[r²SCAN with HSE06 band edges] HfSiO4 (I41/amd), interstitial P (remark: a lower state may be missing; a charge may not be stable; an unsure finite-size correction; the carriers may be the host's own; the host's gap may be too narrow): transition level above valence band (-3/-5) = 7.02 eV, transition level below conduction band (-3/-5) = 0.23 eV
[transition-state theory on r²SCAN+rVV10] a-Si₃N₄ surface bearing 4.3 NH₂ groups and 4.3 NH groups per nm², WF6 adsorbed on a full inhibitor layer of acetic acid (bound by AcOH + NH2* → C2H3O2* + NH3; 4.3 per nm²), lateral cell area 1.16 nm², under 10 Pa of gas (remark: not checked against measurements; one patch of a glass that a learned potential made; the slab has a lower form; with estimated vibrations): log10 of the equilibrium fractional coverage by the intact molecule, ignoring reactions (400 °C) = -8.7